Computed values

β-silicon nitride, oxygen–aluminum complex (ON–AlSi), 3-fold Si-coordinated N site, mean distance 1.73 Å, total magnetic moment 1 μB for q = -1 and 0 μB for q = -2
functional: DFT-r2SCAN
remark: one charge is never the lowest (negative U); the pair isn't bound at some charges; from an extrapolated curve; such barriers missed their lab check, and real ones can be far lower
height of the crossing point above the initial-state minimum in the configuration coordinate diagram, hole capture at q = -2: 1.54 eV

GaN (gallium nitride), hydrogen–manganese complex (Hᵢ–Mn_Ga), net magnetization 4 μB (q = +1), 5 μB (q = 0)
functional: HISS
remark: such barriers missed their lab check, and real ones can be far lower
classical electron capture barrier at charge +1 from the configuration coordinate diagram: 1.31 eV
Marcus barrier for electron capture in charge state +1: 1.39 eV
non-radiative hole-capture barrier by Marcus theory, starting from charge state 0: 0.04 eV

monoclinic HfO2 [P21/c], vacancy of O next to a vacancy of O, on the O site with 4 Hf neighbours at a mean 2.20 Å and the O site with 3 Hf neighbours at a mean 2.08 Å, net spin 0 μB at charge +2 and 1 μB at charge +1, in a metastable form at charge +2
functional: HISS
remark: the pair isn't bound at some charges; such barriers missed their lab check, and real ones can be far lower
classical electron capture barrier at charge +2 from the configuration coordinate diagram: 0.68 eV
Marcus barrier for electron capture in charge state +2: 0.61 eV

ZnSe (zinc selenide), antisite selenium on the zinc sublattice (SeZn), net magnetization 0 μB (q = 0), 1 μB (q = -1)
functional: DFT-r2SCAN
remark: a lower electronic state was found; one vibration describes it poorly; such barriers missed their lab check, and real ones can be far lower
classical electron capture barrier at charge 0 from the configuration coordinate diagram: 0.10 eV